r²SCAN+SOC run on Fe₃NiAl₄ [P2/m] finished: orbital magnetic moment of nickel with spins along [1 0 −0.16] = 0.007 μB
r²SCAN with HSE06 band edges run on indium gallium zinc oxide [R3m], Pt_Zn, at the chemical potential limit most favorable to the defect finished: formation energy E_f of the defect with charge +2 for a Fermi level at the top of the valence band = -1.06 eV, formation energy E_f of the defect with charge +1 for a Fermi level at the top of the valence band = 0.35 eV, formation energy E_f of the defect with charge 0 for a Fermi level at the top of the valence band = 2.59 eV
r²SCAN+U shifted to the HSE06 gap run on NaTi₂Cl₆ [C2/m] finished: ideal PCE at 0.5 μm absorber thickness (direct transitions only) = 20.9 %
r²SCAN+rVV10 run on TbVO₄ (110) [I4₁/amd]/SiO₂ (001) [I4̄2d] finished: ideal work of separation = 1.16 J m-2, interface dipole barrier = -1.15 eV
r²SCAN+SOC run on YNi5 [P6/mmm] finished: magnetocrystalline anisotropy K = 0.13 MJ/m³, E_MCA = 0.013 meV per magnetic atom, μ₀H_K = 1.2 T, dimensionless magnetic hardness (κ) = 1.49, theoretical maximum energy product = 15 kJ/m³
r²SCAN+rVV10 run on LiTlHgTe2 [C2/m] finished: η of the EFG at Tl = 0.03
r2SCAN meta-GGA run on Ti₈PtAg₃ [P4/mmm] finished: principal EFG component Vzz at the Pt site = -17.0 ×10²¹ V/m², η of the EFG at Pt = 0.00
r2SCAN meta-GGA run on BaAu₄In₂ [I4/mcm] finished: principal EFG component Vzz at the Au site = -14.1 ×10²¹ V/m², η of the EFG at Au = 0.88
HSE06+SOC run on SrYAgTe₂S [Cmcm] finished: undoped Seebeck coefficient α at 600 K (scattering rate ∝ DOS) = -287 μV/K
r2SCAN meta-GGA run on Sr2Zn [I4/mmm] finished: electronic density of states at the Fermi level N(EF) = 0.48 per eV per atom
r²SCAN+SOC run on Ti₃RuSe₆ [R3̄] finished: magnetocrystalline anisotropy K = 0.044 MJ/m³, E_MCA = 0.018 meV per magnetic atom
r2SCAN meta-GGA run on PtCuGa [P3m1] finished: principal EFG component Vzz at the Pt site = -7.30 ×10²¹ V/m², η of the EFG at Pt = 0.00
r²SCAN+U run on Ca₂MnIrO₆ [C2/m] finished: density of states at the Fermi level with spin-orbit coupling = 0.11 per eV per atom
HSE06+SOC run on CuCoZrS₄ [Imma], conduction-band electrons finished: thermopower at 600 K for a doping level of 1e+18 cm⁻³ = -551 μV/K, thermopower at 600 K for a doping level of 1e+19 cm⁻³ = -360 μV/K, thermopower at 600 K for a doping level of 1e+20 cm⁻³ = -205 μV/K, thermopower at 600 K for a doping level of 1e+21 cm⁻³ = -100 μV/K
r²SCAN+SOC run on MnNi₃ [C2/m] finished: orbital magnetic moment of manganese with spins along [1 0 −0.53] = 0.013 μB, Mn orbital moment for magnetization along the b axis = 0.018 μB
HSE06 with a spin-orbit shift run on vertical Cu₂WS₄/Bi₂Se₃ heterostructure of monolayers finished: calculated band gap Eg of Bi₂Se₃ = 0.792 eV, calculated band gap Eg of Cu₂WS₄ = 2.485 eV
r²SCAN+rVV10 run on YB₆ (110) [Pm3̄m]/Sr₂In₂O₅ (100) [Ima2] (remark: this method failed a lab check: work of separation) finished: ideal work of separation = 1.85 J m-2
r²SCAN+rVV10 run on monolayer Bi2Te3 on Ga(010) finished: ΔE_vac on adding the sheet = -0.367 eV
GW (G₀W₀@r²SCAN) run on tetragonal chalcocite (cuprous sulfide) finished: calculated band gap = 1.42 eV [measured: Cu2S (phase not stated): band gap 1.2 eV (0 K)]
r²SCAN+SOC run on Fe₅NiIr₄ [P4/mmm] finished: magnetocrystalline anisotropy K = 7.23 MJ/m³, E_MCA = 1.2 meV per magnetic atom
HSE06 hybrid DFT run on diamond-cubic germanium, Al_Ge–Al_Ge center finished: magnetic moment (q = 0) = 0 μB
r2SCAN meta-GGA run on CrRh₂Ir [P4/mmm] finished: principal EFG component Vzz at the Ir site = -5.35 ×10²¹ V/m², η of the EFG at Ir = 0.00, magnitude of the Ir quadrupole coupling constant = 106 MHz, highest nuclear quadrupole resonance frequency of iridium = 52.8 MHz
r²SCAN+SOC run on HfVSe₄ [C2/m] finished: orbital magnetic moment of hafnium with spins along [0.33 0 1] = -0.008 μB, orbital magnetic moment of vanadium with spins along [0.33 0 1] = -0.031 μB
r²SCAN+rVV10 shifted to the HSE06 gap run on Cs₂NpO₂Se₂ [C2/m] finished: absorption coefficient at 589 nm from direct transitions = 9.6 per μm